Simulation summary

CrMnAs2 (Pmn21); DFT-HSE06 (remark: doubtful: it relaxed to a cell whose proportions differ from the given one's by over 8%); near-Fermi-level density of states (DOS, window half-width ≈ 0.2 eV) 0.245 states/eV per atom; spin polarization around the Fermi energy 88.98 %; maximum atom-resolved spin moment 4.157 μ_B
LuLa₃O (Pm-3m); DFT-r2SCAN; bulk modulus 55 GPa
BaHgBi (P6₃/mmc); TASK; near-Fermi-level density of states (DOS, window half-width ≈ 0.2 eV) 0.417 states/eV per atom
Ir₂CoPdSi₂ (P3m1), under biaxial strain of -3% in the (0001) plane; HSEsol (remark: doubtful); E_strained − E_unstrained 31.44 meV per atom; average of the two in-plane principal stresses (tension taken as positive) -12.23 GPa
NiSiP₂ (P-4m2), under biaxial strain of +1% in the (001) plane; DFT-PBEsol; near-Fermi-level density of states (DOS, window half-width ≈ 0.2 eV) 0.419 states/eV per atom; average Fermi velocity 5.194 10⁵ m/s; E_strained − E_unstrained 1.165 meV per atom; average of the two in-plane principal stresses (tension taken as positive) 0.955 GPa
Zr3TaIn2C2 (P3m1); DFT-r2SCAN; heat of formation -0.77 eV atom⁻¹
Ag₃AlGa₂S₆ (P31m), P31m ordered phase, 67% dissimilar pairs; DFT-PBEsol; onset energy of strong light absorption (abs. coeff. 10/μm) 2.046 eV; reflectance (589 nm) 34.45 %; index of refraction n for 589 nm light 3.756; absorption index k at 589 nm 0.550; index of refraction n for 193 nm light 2.335; absorption index k at 193 nm 2.187
Co4CuRhAl2 (Cmmm); PBEsol+DMFT; maximum dynamically screened moment of a d shell in the paramagnetic state 0.514 μ_B; largest instantaneous d-shell moment m_inst 1.491 μ_B; quasiparticle mass enhancement 1/Z 1.852